Calculated properties

| formula | space group | system | theory | remark | result |
|---|---|---|---|---|---|
| Nb8Ge (0 1 0) surface | Fmmm | 9.7 Å thick film | HSE | - | density of states within about 0.2 eV of the Fermi energy 0.746 states/eV per atom |
| Y4SiAs2Se (1 0 0) surface | I-4m2 | 8.6 Å thick film | GGA-PBEsol | - | density of states within about 0.2 eV of the Fermi energy 0.172 states/eV per atom |
| TiNb2Ge6 (0 0 1) surface | C222 | 6.8 Å thick film | r²SCAN | - | density of states within about 0.2 eV of the Fermi energy 0.933 states/eV per atom |
| HfAgZn | - | (100) thin film, ≈8-Å-thick layer with the outermost Ag substituted by Cu, indices in the ordered crystal's lattice basis | r²SCAN | - | density of states within about 0.2 eV of the Fermi energy 0.834 states/eV per atom |
| HfMnIrRh (1 1 0) surface | F-43m | 6.6 Å thick film | LDA | - | density of states within about 0.2 eV of the Fermi energy 0.725 states/eV per atom; largest atomic spin magnetic moment 3.869 μ_B |
| Ta3Mo | - | (100) film, about 9 Å thick ({110} on the underlying cubic axes), with Cr for the outermost Mo | HISS | - | density of states within about 0.2 eV of the Fermi energy 0.647 states/eV per atom |
| TiTaNbRh (1 1 0) surface | F-43m | 8.9 Å thick film | r²SCAN | - | density of states within about 0.2 eV of the Fermi energy 1.073 states/eV per atom |
| TiTaWAl | F-43m | (110) surface, 9.0 Å film | rMS-RPBEl | - | density of states within about 0.2 eV of the Fermi energy 0.610 states/eV per atom |
| BaCuZn2 (11-20) surface | R-3m | 8.5 Å thick film | SOGGA | - | density of states within about 0.2 eV of the Fermi energy 0.704 states/eV per atom |
| BaPd4Ge4 | I4/m | - | HSE | - | density of states within about 0.2 eV of the Fermi energy 0.235 states/eV per atom |
| LaNi2SnP (1 0 0) surface | P4/nmm | 10.6 Å thick film | MS-B86bl | - | density of states within about 0.2 eV of the Fermi energy 0.630 states/eV per atom |
| Sc2GaSn3 | - | (001) film, about 8 Å thick (on the ordered crystal's own axes), with Ge for the outermost Sn | MVS | doubtful | density of states within about 0.2 eV of the Fermi energy 0.891 states/eV per atom |
| YTiNbIr2 | I-4m2 | - | LDA | - | density of states within about 0.2 eV of the Fermi energy 0.680 states/eV per atom |
| TiRh | Cmcm | - | r²SCAN | - | density of states within about 0.2 eV of the Fermi energy 0.535 states/eV per atom |
| MnPt2Al | - | (110) thin film, ≈12 Å thick, Al → Zn substitution at the outermost Al sites | r²SCAN | - | density of states within about 0.2 eV of the Fermi energy 0.405 states/eV per atom; spin polarization near the Fermi level -14.66 %; largest atomic spin magnetic moment 4.436 μ_B |
| Y2Pt2In (1 0 0) surface | P4/mbm | 3.8 Å thick film | r²SCAN | doubtful | density of states within about 0.2 eV of the Fermi energy 0.905 states/eV per atom |